DFT results

Crystal	Space group	Functional	Result
CuAu2InTe4	I-42m	r2SCAN+rVV10	resistivity times mean free path along worst axis 24.9 ×10⁻¹⁶ Ω m²
WSc₂B₆	P6/mmm	DFT-r2SCAN	resistivity times mean free path along worst axis 26.2 ×10⁻¹⁶ Ω m²
Cu3Mn4S8	Cm	DFT-r2SCAN	resistivity times mean free path along worst axis 96.3 ×10⁻¹⁶ Ω m²; spin polarisation of current 100 %
MnTa₅	Cmmm	DFT-r2SCAN	resistivity times mean free path along worst axis 14.5 ×10⁻¹⁶ Ω m²
Sn₃Pd₁₂Hf	P4/mmm	DFT-r2SCAN	resistivity times mean free path along worst axis 46.7 ×10⁻¹⁶ Ω m²
Au₉Pd₂La₃	Immm	DFT-r2SCAN	resistivity times mean free path along worst axis 37.4 ×10⁻¹⁶ Ω m²
ordered Ta₂.₅Nb₀.₅Pt	P4̄m2	DFT-r2SCAN	resistivity times mean free path along worst axis 15.8 ×10⁻¹⁶ Ω m²
TaTe₃	Cmcm	r2SCAN+rVV10	resistivity times mean free path along worst axis 110 ×10⁻¹⁶ Ω m²